DFT results

hydroxylated wurtzite ZnO(0001) with a bridging OH density of 5.6 × 10¹⁴ cm⁻², In atom (in C6H15InN; bonded to 2 C, and to 2 O of the surface) of the adsorbed product of the step O-H* + InMe2(dmp) → O-InMe(dmp)* + CH4 (dmp = 3-dimethylaminopropyl), θ = 0.92 nm⁻²; r2SCAN+rVV10 (remark: the slab has an unscreened polarization field; the product may have lower forms); shortest In–C bond: 2.17 angstrom; maximum In–C bond length: 2.19 angstrom; minimum adsorbate–substrate bond length d(In–O): 2.11 angstrom; largest In(adsorbate)–O(surface) bond distance: 2.17 angstrom; z − z(top heavy atom of the adsorbate-free surface): 1.6 angstrom
hydroxylated rutile SnO2(110) slab, 4.7 terminal OH and 4.7 μ-OH per nm², In atom (in C2H6In; bonded to 2 C, and to 2 O of the surface) of the adsorbed product of the step O-H* + InMe3 → O-InMe2* + CH4, θ = 0.78 nm⁻²; r2SCAN+rVV10 (remark: the product may have lower forms); shortest In–C bond: 2.15 angstrom; maximum In–C bond length: 2.16 angstrom; minimum adsorbate–substrate bond length d(In–O): 2.17 angstrom; largest In(adsorbate)–O(surface) bond distance: 2.25 angstrom; z − z(top heavy atom of the adsorbate-free surface): 1.2 angstrom